formula  space group  system  theory  remark  result
6R-CaGe2  -  after r2SCAN structural relaxation  GGA-PBEsol  -  areal ballistic conductance for transport normal to the (0001) plane 0.0881 ×10¹⁵ S/m²; areal ballistic conductance for transport normal to the (10-10) plane 0.118 ×10¹⁵ S/m²; areal ballistic conductance for transport normal to the (11-20) plane 0.117 ×10¹⁵ S/m²; areal ballistic conductance for transport normal to the (10-11) plane 0.118 ×10¹⁵ S/m²
TaRu  P4/mmm  r2SCAN structure  GGA-PBEsol  the lattice has imaginary phonons at 295 K in one or more functionals  areal ballistic conductance for transport normal to the (001) plane 1.38 ×10¹⁵ S/m²; areal ballistic conductance for transport normal to the (100) plane 1.14 ×10¹⁵ S/m²; areal ballistic conductance for transport normal to the (110) plane 1.15 ×10¹⁵ S/m²; areal ballistic conductance for transport normal to the (101) plane 1.33 ×10¹⁵ S/m²; areal ballistic conductance for transport normal to the (111) plane 1.30 ×10¹⁵ S/m²
Ba2Cu3P4  Ibam, #72  r2SCAN-relaxed structure, c < a < b  LAK  -  areal ballistic conductance for transport normal to the (001) plane 0.243 ×10¹⁵ S/m²; areal ballistic conductance for transport normal to the (100) plane 0.280 ×10¹⁵ S/m²; areal ballistic conductance for transport normal to the (010) plane 0.203 ×10¹⁵ S/m²; areal ballistic conductance for transport normal to the (110) plane 0.262 ×10¹⁵ S/m²; areal ballistic conductance for transport normal to the (101) plane 0.274 ×10¹⁵ S/m²; areal ballistic conductance for transport normal to the (011) plane 0.232 ×10¹⁵ S/m²
RbHg2  Imma, #74  r²SCAN geometry, a < b < c setting  r²SCAN  -  areal ballistic conductance for transport normal to the (111) plane 0.351 ×10¹⁵ S/m²
TaOsTe4  Pmn21  r2SCAN structure, axes a < b < c  LAK  without dispersion, so weakly bound layers or chains may lie too far apart  areal ballistic conductance for transport normal to the (001) plane 0.0380 ×10¹⁵ S/m²; areal ballistic conductance for transport normal to the (100) plane 0.194 ×10¹⁵ S/m²; areal ballistic conductance for transport normal to the (010) plane 0.0758 ×10¹⁵ S/m²; areal ballistic conductance for transport normal to the (110) plane 0.187 ×10¹⁵ S/m²; areal ballistic conductance for transport normal to the (101) plane 0.188 ×10¹⁵ S/m²; areal ballistic conductance for transport normal to the (011) plane 0.0651 ×10¹⁵ S/m²
AuCd-type MoPt  -  -  r2SCAN (VASP)  not checked against measurements  areal ballistic conductance for transport normal to the (111) plane 0.838 ×10¹⁵ S/m²; average Sharvin conductance per unit area over all plane orientations 0.750 ×10¹⁵ S/m²
Ca2Cu6P5  I4/mmm  r2SCAN structure  r²SCAN  -  areal ballistic conductance for transport normal to the (001) plane 0.166 ×10¹⁵ S/m²; areal ballistic conductance for transport normal to the (100) plane 0.268 ×10¹⁵ S/m²; areal ballistic conductance for transport normal to the (110) plane 0.266 ×10¹⁵ S/m²; areal ballistic conductance for transport normal to the (101) plane 0.267 ×10¹⁵ S/m²; areal ballistic conductance for transport normal to the (111) plane 0.266 ×10¹⁵ S/m²
LuPd2Si2  I4/mmm, #139  after r2SCAN structural relaxation  r2SCAN + SOC  -  areal ballistic conductance for transport normal to the (001) plane 0.831 ×10¹⁵ S/m²; areal ballistic conductance for transport normal to the (100) plane 0.578 ×10¹⁵ S/m²; areal ballistic conductance for transport normal to the (110) plane 0.555 ×10¹⁵ S/m²; areal ballistic conductance for transport normal to the (101) plane 0.632 ×10¹⁵ S/m²; areal ballistic conductance for transport normal to the (111) plane 0.578 ×10¹⁵ S/m²
TlCu2Te2  I4/mmm, #139  after r2SCAN structural relaxation  HSE  -  areal ballistic conductance for transport normal to the (001) plane 0.119 ×10¹⁵ S/m²; areal ballistic conductance for transport normal to the (100) plane 0.350 ×10¹⁵ S/m²; areal ballistic conductance for transport normal to the (110) plane 0.365 ×10¹⁵ S/m²; areal ballistic conductance for transport normal to the (101) plane 0.340 ×10¹⁵ S/m²; areal ballistic conductance for transport normal to the (111) plane 0.361 ×10¹⁵ S/m²
L21 Ni2CuSn  -  after r2SCAN structural relaxation  LAK  the lattice has imaginary phonons at 295 K in one or more functionals  areal ballistic conductance for transport normal to the (001) plane 1.06 ×10¹⁵ S/m²; areal ballistic conductance for transport normal to the (110) plane 1.04 ×10¹⁵ S/m²; areal ballistic conductance for transport normal to the (111) plane 1.07 ×10¹⁵ S/m²
TiPt8  I4/mmm  r2SCAN structure  GGA-PBEsol  -  areal ballistic conductance for transport normal to the (001) plane 1.05 ×10¹⁵ S/m²; areal ballistic conductance for transport normal to the (100) plane 0.972 ×10¹⁵ S/m²; areal ballistic conductance for transport normal to the (110) plane 0.965 ×10¹⁵ S/m²; areal ballistic conductance for transport normal to the (101) plane 1.04 ×10¹⁵ S/m²; areal ballistic conductance for transport normal to the (111) plane 1.04 ×10¹⁵ S/m²
Hf2Be17  R-3m, #166  after r2SCAN structural relaxation  r2SCAN + SOC  -  areal ballistic conductance for transport normal to the (0001) plane 0.393 ×10¹⁵ S/m²; areal ballistic conductance for transport normal to the (10-10) plane 0.410 ×10¹⁵ S/m²; areal ballistic conductance for transport normal to the (11-20) plane 0.401 ×10¹⁵ S/m²; areal ballistic conductance for transport normal to the (10-11) plane 0.407 ×10¹⁵ S/m²
D022 TaNi3  -  -  TASK  not checked against measurements  areal ballistic conductance for transport normal to the (001) plane 0.516 ×10¹⁵ S/m²; areal ballistic conductance for transport normal to the (100) plane 0.551 ×10¹⁵ S/m²; areal ballistic conductance for transport normal to the (110) plane 0.599 ×10¹⁵ S/m²; areal ballistic conductance for transport normal to the (101) plane 0.544 ×10¹⁵ S/m²; areal ballistic conductance for transport normal to the (111) plane 0.590 ×10¹⁵ S/m²; average Sharvin conductance per unit area over all plane orientations 0.560 ×10¹⁵ S/m²
Li2CdPb  F-43m  r2SCAN structure  r2SCAN + SOC  the lattice has imaginary phonons at 295 K in one or more functionals  areal ballistic conductance for transport normal to the (001) plane 0.118 ×10¹⁵ S/m²; areal ballistic conductance for transport normal to the (110) plane 0.121 ×10¹⁵ S/m²; areal ballistic conductance for transport normal to the (111) plane 0.122 ×10¹⁵ S/m²
trigonal BaSi2  -  after r2SCAN structural relaxation  LAK  -  areal ballistic conductance for transport normal to the (0001) plane 0.215 ×10¹⁵ S/m²; areal ballistic conductance for transport normal to the (10-10) plane 0.243 ×10¹⁵ S/m²; areal ballistic conductance for transport normal to the (11-20) plane 0.242 ×10¹⁵ S/m²; areal ballistic conductance for transport normal to the (10-11) plane 0.230 ×10¹⁵ S/m²
YRhB4  Pbam  r2SCAN structure, axes c < a < b  GGA-PBEsol  -  areal ballistic conductance for transport normal to the (111) plane 0.289 ×10¹⁵ S/m²
antiperovskite Ni3CdN  -  after r2SCAN structural relaxation  HSE  -  areal ballistic conductance for transport normal to the (001) plane 0.571 ×10¹⁵ S/m²; areal ballistic conductance for transport normal to the (110) plane 0.600 ×10¹⁵ S/m²; areal ballistic conductance for transport normal to the (111) plane 0.608 ×10¹⁵ S/m²
LaNiPO  P4/nmm, #129  after r2SCAN structural relaxation  LAK  -  areal ballistic conductance for transport normal to the (001) plane 0.0359 ×10¹⁵ S/m²; areal ballistic conductance for transport normal to the (100) plane 0.573 ×10¹⁵ S/m²; areal ballistic conductance for transport normal to the (110) plane 0.529 ×10¹⁵ S/m²; areal ballistic conductance for transport normal to the (101) plane 0.515 ×10¹⁵ S/m²; areal ballistic conductance for transport normal to the (111) plane 0.500 ×10¹⁵ S/m²
nickeline (NiAs)  P63/mmc, #194  -  GGA-PBEsol  not checked against measurements; the lattice has imaginary phonons at 295 K in one or more functionals  areal ballistic conductance for transport normal to the (0001) plane 1.03 ×10¹⁵ S/m²; areal ballistic conductance for transport normal to the (10-10) plane 0.920 ×10¹⁵ S/m²; areal ballistic conductance for transport normal to the (11-20) plane 0.941 ×10¹⁵ S/m²; areal ballistic conductance for transport normal to the (10-11) plane 0.932 ×10¹⁵ S/m²; average Sharvin conductance per unit area over all plane orientations 0.937 ×10¹⁵ S/m²
naldrettite (Pd2Sb)  -  r²SCAN meta-GGA geometry, axes labelled b, c, a from longest to shortest  HSE  -  areal ballistic conductance for transport normal to the (001) plane 0.241 ×10¹⁵ S/m²; areal ballistic conductance for transport normal to the (100) plane 0.269 ×10¹⁵ S/m²; areal ballistic conductance for transport normal to the (010) plane 0.246 ×10¹⁵ S/m²; areal ballistic conductance for transport normal to the (110) plane 0.269 ×10¹⁵ S/m²; areal ballistic conductance for transport normal to the (101) plane 0.263 ×10¹⁵ S/m²; areal ballistic conductance for transport normal to the (011) plane 0.244 ×10¹⁵ S/m²
Zr5AlSn3  P63/mcm, #193  after r2SCAN structural relaxation  GGA-PBEsol  -  areal ballistic conductance for transport normal to the (0001) plane 0.503 ×10¹⁵ S/m²; areal ballistic conductance for transport normal to the (10-10) plane 0.226 ×10¹⁵ S/m²; areal ballistic conductance for transport normal to the (11-20) plane 0.229 ×10¹⁵ S/m²; areal ballistic conductance for transport normal to the (10-11) plane 0.432 ×10¹⁵ S/m²
LaCo2B2  I4/mmm, #139  after r2SCAN structural relaxation  HSE  -  areal ballistic conductance for transport normal to the (001) plane 0.539 ×10¹⁵ S/m²; areal ballistic conductance for transport normal to the (100) plane 0.429 ×10¹⁵ S/m²; areal ballistic conductance for transport normal to the (110) plane 0.453 ×10¹⁵ S/m²; areal ballistic conductance for transport normal to the (101) plane 0.441 ×10¹⁵ S/m²; areal ballistic conductance for transport normal to the (111) plane 0.460 ×10¹⁵ S/m²
La2InGe2  P4/mbm, #127  after r2SCAN structural relaxation  GGA-PBEsol  -  areal ballistic conductance for transport normal to the (001) plane 0.407 ×10¹⁵ S/m²; areal ballistic conductance for transport normal to the (100) plane 0.266 ×10¹⁵ S/m²; areal ballistic conductance for transport normal to the (110) plane 0.261 ×10¹⁵ S/m²; areal ballistic conductance for transport normal to the (101) plane 0.390 ×10¹⁵ S/m²; areal ballistic conductance for transport normal to the (111) plane 0.372 ×10¹⁵ S/m²
AuTlSb  Pna21, #33  r2SCAN-relaxed structure, c < a < b  LAK  without dispersion, so weakly bound layers or chains may lie too far apart  areal ballistic conductance for transport normal to the (001) plane 0.0837 ×10¹⁵ S/m²; areal ballistic conductance for transport normal to the (100) plane 0.0747 ×10¹⁵ S/m²; areal ballistic conductance for transport normal to the (010) plane 0.124 ×10¹⁵ S/m²; areal ballistic conductance for transport normal to the (110) plane 0.0882 ×10¹⁵ S/m²; areal ballistic conductance for transport normal to the (101) plane 0.0850 ×10¹⁵ S/m²; areal ballistic conductance for transport normal to the (011) plane 0.0960 ×10¹⁵ S/m²
Pt3Ga  I4/mcm, #140  after r2SCAN structural relaxation  HSE  the lattice has imaginary phonons at 295 K in one or more functionals  areal ballistic conductance for transport normal to the (001) plane 0.500 ×10¹⁵ S/m²; areal ballistic conductance for transport normal to the (100) plane 0.574 ×10¹⁵ S/m²; areal ballistic conductance for transport normal to the (110) plane 0.591 ×10¹⁵ S/m²; areal ballistic conductance for transport normal to the (101) plane 0.573 ×10¹⁵ S/m²; areal ballistic conductance for transport normal to the (111) plane 0.582 ×10¹⁵ S/m²
beta-ZrNiH  Cmcm, #63  r²SCAN meta-GGA geometry, axes labelled b, c, a from longest to shortest  r2SCAN + SOC  -  areal ballistic conductance for transport normal to the (111) plane 0.827 ×10¹⁵ S/m²
SrMgPt  Pnma  r2SCAN structure, axes b < a < c  GGA-PBEsol  -  areal ballistic conductance for transport normal to the (111) plane 0.350 ×10¹⁵ S/m²
CaCu5-type SrCu5  P6/mmm, #191  after r2SCAN structural relaxation  r²SCAN  -  areal ballistic conductance for transport normal to the (0001) plane 0.852 ×10¹⁵ S/m²; areal ballistic conductance for transport normal to the (10-10) plane 0.560 ×10¹⁵ S/m²; areal ballistic conductance for transport normal to the (11-20) plane 0.584 ×10¹⁵ S/m²; areal ballistic conductance for transport normal to the (10-11) plane 0.794 ×10¹⁵ S/m²
CaZnSn  P63/mmc, #194  after r2SCAN structural relaxation  HSE  its Fermi surface is small, so slight doping could change this greatly  areal ballistic conductance for transport normal to the (0001) plane 0.0222 ×10¹⁵ S/m²; areal ballistic conductance for transport normal to the (10-10) plane 0.0518 ×10¹⁵ S/m²; areal ballistic conductance for transport normal to the (11-20) plane 0.0531 ×10¹⁵ S/m²; areal ballistic conductance for transport normal to the (10-11) plane 0.0482 ×10¹⁵ S/m²
TiB  Pnma, #62  crystal structure from r²SCAN, cell edges b, c, a in order of increasing length  r²SCAN  -  areal ballistic conductance for transport normal to the (001) plane 0.557 ×10¹⁵ S/m²; areal ballistic conductance for transport normal to the (100) plane 0.510 ×10¹⁵ S/m²; areal ballistic conductance for transport normal to the (010) plane 1.02 ×10¹⁵ S/m²; areal ballistic conductance for transport normal to the (110) plane 0.941 ×10¹⁵ S/m²; areal ballistic conductance for transport normal to the (101) plane 0.532 ×10¹⁵ S/m²; areal ballistic conductance for transport normal to the (011) plane 0.896 ×10¹⁵ S/m²
Rh2B  Pnma, #62  r2SCAN cell and atomic positions, with c > a > b  r2SCAN + SOC  -  areal ballistic conductance for transport normal to the (111) plane 0.599 ×10¹⁵ S/m²
CrB-type ZrAl  Cmcm, #63  -  RPBE  not checked against measurements  areal ballistic conductance for transport normal to the (001) plane 0.410 ×10¹⁵ S/m²; areal ballistic conductance for transport normal to the (100) plane 0.806 ×10¹⁵ S/m²; areal ballistic conductance for transport normal to the (010) plane 0.400 ×10¹⁵ S/m²; areal ballistic conductance for transport normal to the (110) plane 0.783 ×10¹⁵ S/m²; areal ballistic conductance for transport normal to the (101) plane 0.708 ×10¹⁵ S/m²; areal ballistic conductance for transport normal to the (011) plane 0.410 ×10¹⁵ S/m²